Calculated properties

[LDA] trigonal Tl2MnF6 (No. 164): magnetization M = 0.3 μ_B/atom